Computed values

Calculations on O3TiV in Pm-3m, #221 with HSE06 (remark: not the ground state) yield a theoretical band gap of 0.0 eV. Calculations on Bi2GeSb2Te7 in P-3m1, #164 with HSE06@PBE yield a theoretical band gap of 0.5 eV. Calculations on AuCuP2Sr2 in P-6m2, #187 with r2SCAN yield a theoretical band gap of 0.0 eV. With r2SCAN-L, we obtain for Sc5GaTe4 in I4/m a theoretical band gap of 0.0 eV. With SCAN, we obtain for CuPdV2 in P4/mmm, #123 a theoretical band gap of 0.0 eV. With HISS, we obtain for Co2Gd3Zn in P4/mmm, #123 a theoretical band gap of 0.0 eV. Calculations on AlBrS in C2/m, #12 with r2SCAN0 yield a theoretical band gap of 5.5 eV. With PBEsol, we obtain for Al4As4B3P3 in R3m, #160 (ε_[0001] = +1.5%, uniaxial) a theoretical band gap of 0.2 eV.